DFT results

Compound  Space group  System  Theory  Remark  A<sub>iso</sub>(⁷⁵As) [MHz]  b(⁷⁵As) (anisotropic hf term, A∥ = a + 2b) [MHz]
zinc blende gallium monoarsenide  #216  silicon-vacancy pair (SiAs–VAs), charge -1, spin 1/2, about C1 symmetry, nucleus: As with 4 Ga at 2.45 to 2.49 Å, 2.49 Å from the atom with the most spin  r2SCAN on HSE06 geometries  this charge is never the stable one; the isotropic part lacks core polarization; in a test radical the isotropic part was over 25% off the all-electron value  130  17.1